DFT results

| formula | system | theory | remark | infrared intensity (per cell, field normal to the surface) [km/mol] |
|---|---|---|---|---|
| SiO₂(101) (α-cristobalite, 4.9 single silanols/nm²) | band of the O-H stretch of weakly hydrogen-bonded OH bonded to Si (one mode per cell) at the reacting site after the step O-HfI3* + H → O-HfI2* + HI (earlier: HfI4 binds at O-H and loses I as HI), in-plane cell area of 1.6 nm² | PBEsol | not checked against measurements; the product may have lower forms | 180 |